Simulation summary

optB88-vdW//rev-vdW-DF2 gives the reaction CH2CF2* → CHCF2* + H* on Ir(111) (remark: not checked against measurements) a ΔE of reaction with adsorbates at infinite separation of -0.06 eV. PBEsol on rescaled r²SCAN geometries gives vacancy-trapped oxygen in W in Im$\bar{3}$m (O coordinated by 5 W, vacancy formation energy included, O from H$_2$O releasing H$_2$) (remark: not checked against measurements) a solution energy without ZPE correction of 3.54 eV and a ΔE$_{sol}$ (with r2SCAN ZPE correction) of 3.32 eV. ωB97X-D3(BJ) gives gaseous SiCl(OH)⁻ (doublet, anion of: chloro(hydroxo)silicon) a Hirshfeld atomic charge of Si of -0.32 e, a Hirshfeld atomic charge of Cl of -0.40 e, a hydroxo ligand Hirshfeld charge q(OH) of -0.28 e, an unpaired spin population on silicon from Hirshfeld analysis of 0.84, an unpaired spin population on chlorine from Hirshfeld analysis of 0.07 and a sum of Hirshfeld spin populations on O and H of the hydroxo ligand of 0.09. ωB97M-V//ωB97X-D3(BJ) predicts that the gas-phase dissociative ionization e⁻ + SnHMe2 → SnMe2 + H⁺ + 2 e⁻ (remark: not checked against measurements) has a thermodynamic threshold (T = 0 K) of 15.40 eV.